Computed values

Cu2Ga2Se3Te [C2] was studied in LDA (remark: doubtful: it includes the strain energy of another functional's geometry), where its heat of formation equals -0.40 eV per atom.
Ba4CaTa3O12 [Im-3m] was studied in r2SCAN, where its heat of formation equals -3.25 eV per atom.
AlPd2Ti2Sb [I-42d] was studied in r2SCAN, where its heat of formation equals -0.67 eV per atom.
Within PET-OMat-S (machine-learned potential), BeSnPbSe3 [P21/m] is found to have a heat of formation of -0.51 eV per atom.
Within PET-OMat-S (machine-learned potential), AlGa5P2As4 [Cm] is found to have a heat of formation of -0.38 eV per atom.
Within r2SCAN, InCuAgHf [F-43m] is found to have a heat of formation of -0.09 eV per atom.
MoZrTi2Se7Te [Pm] was studied in r2SCAN+rVV10, where its heat of formation equals -1.05 eV per atom.
LaCuRhGe2 [I-4m2] was studied in PBEsol, where its heat of formation equals -0.69 eV per atom.
Within PET-OMat-S (machine-learned potential), Co3Cu [P-6m2] is found to have a heat of formation of 0.07 eV per atom.
Within r2SCAN+SOC, MoW2Ta3 [P3m1] (remark: doubtful: it includes the strain energy of another functional's geometry) is found to have a heat of formation of -0.07 eV per atom.
Within BEEF-vdW, ZrSc5P6 [C2/m] (remark: doubtful: it includes the strain energy of another functional's geometry) is found to have a heat of formation of -1.49 eV per atom.
Within r2SCAN, InCo2Y2 [P4/mbm] (remark: doubtful: it relaxed to a cell whose proportions differ from the given one's by over 8%) is found to have a heat of formation of -0.28 eV per atom.
ZnCuRhLa [R3m] was studied in r2SCAN, where its heat of formation equals -0.47 eV per atom.
Y3CuAl3Ge2 [P-62m] was studied in r2SCAN-L (remark: doubtful: it includes the strain energy of another functional's geometry), where its heat of formation equals -0.69 eV per atom.
Within r2SCAN+SOC, Na3Ba3As2Bi [P-62m] (remark: doubtful: it includes the strain energy of another functional's geometry) is found to have a heat of formation of -1.03 eV per atom.
Within r2SCAN, AlSrBa2O [P4/mmm] is found to have a heat of formation of -1.22 eV per atom.
K2OsBr6 [C2/m] was studied in HSE06, where its heat of formation equals -1.08 eV per atom.
Within r2SCAN, SnGe6Se3S2Te2 [Imm2] is found to have a heat of formation of -0.13 eV per atom.
Within vdW-DF2, Cu4Sc3Si2 [P-62m] (remark: doubtful: it includes the strain energy of another functional's geometry) is found to have a heat of formation of -0.40 eV per atom.
Cd3MgSSe3 [Pm] was studied in SCAN (remark: doubtful: it includes the strain energy of another functional's geometry), where its heat of formation equals -0.90 eV per atom.
Rb6Te5Se [P31m] was studied in PBEsol+D3(BJ) (remark: doubtful: it includes the strain energy of another functional's geometry), where its heat of formation equals -0.78 eV per atom.
TiZr4Hf3N8 [P3m1] was studied in HSE06, where its heat of formation equals -1.76 eV per atom.
TiSc5As6 [C2/m] was studied in MACE-MPA-0 (machine-learned potential), where its heat of formation equals -1.28 eV per atom.
Within rVV10, a sheet of VPtSe3Te [Pm] (1 layer) is found to have a heat of formation of -0.30 eV per atom.
Ag4AuPd [C2/m] was studied in AM05 (remark: doubtful: it includes the strain energy of another functional's geometry), where its heat of formation equals -0.05 eV per atom.
GaRh2YSi [P4/nmm] was studied in BEEF-vdW (remark: doubtful: it includes the strain energy of another functional's geometry), where its heat of formation equals -0.95 eV per atom.
Within SOGGA, SnV4C2Se [P-6m2] (remark: doubtful: it includes the strain energy of another functional's geometry) is found to have a heat of formation of -0.56 eV per atom.
Within r2SCAN, Co6Ir2CuRu6 [Cm] (remark: not the ground state; doubtful: it includes the strain energy of another functional's geometry) is found to have a heat of formation of 0.21 eV per atom.
Within HSE06, Rb2PbSnGeSe4 [Cm] is found to have a heat of formation of -0.73 eV per atom.
Within HSE06, InPdSr [P-62m] (remark: doubtful: it includes the strain energy of another functional's geometry) is found to have a heat of formation of -0.73 eV per atom.
MnCrV3 [Cmcm] was studied in HSE06 (remark: doubtful: it includes the strain energy of another functional's geometry), where its heat of formation equals 0.30 eV per atom.
Within MACE-MPA-0 (machine-learned potential), CdAlAg10 [C2/m] is found to have a heat of formation of -0.04 eV per atom.